First-principles data

r2SCAN+rVV10 predicts that the reaction Si-H + H2 → Si-H + H2 of one molecule with one Si-H bond in hydrogenated amorphous silicon, with 10% H (modelled as H12Si108) (at one 1.5 Å bond picked for a low transition state, with the attacked Si bonded to 1 H and 3 Si, and the leaving H to 1 Si) (remark: this method missed its lab check on reaction energies; a learned potential made the glass; some cells of the glass have a lower form; an exchange, so it measures only a rearrangement of the glass) has a reaction energy ΔE (from the isolated molecule and bare glass, byproduct released as gas, negative if favorable) of 0.00 eV.

LAK on r2SCAN geometries gives an O atom (bonded to 1 In and 3 Zn at 1.92 to 2.47 Å) in amorphous multicomponent oxide with In, Ga and Zn cations in a mole ratio of 5:1:6 (quenched structure 3, no defects) (remark: such values missed their lab check; a learned potential made the glass) a ¹⁷O QCC (C_Q) of 3.48 MHz.